Computed values

## 2H-molybdenum disulfide, O–Se complex (O_S–Se_S), 2H polytype, at the measured lattice, charge 0, atom: Mo with 1 O at 2.06 Å, 4 S at 2.39 to 2.41 Å and 1 Se at 2.52 Å, 2.1 Å from the defect
PBEsol ΔSCF on r²SCAN geometries results
remark: such values missed their lab check, which had only other elements
ΔBE(Mo 3d) vs. defect-free bulk: 0.16 eV